Calculated properties

| crystal | space group | system | functional | remark | ¹¹⁹Sn isotropic hyperfine parameter [MHz] | ¹¹⁹Sn dipolar hyperfine coupling T (A∥ = a_iso + 2T) [MHz] |
|---|---|---|---|---|---|---|
| rutile SnO2 | P42/mnm | Rh on Sn's site, charge 0, spin 1/2, about D2h symmetry, nucleus: Sn with 6 O at 2.06 to 2.07 Å, 3.18 Å from the atom with the most spin, mean of 2 alike | PBEsol on HSE06 geometries | the isotropic part lacks core polarization | 62.6 | -0.50 |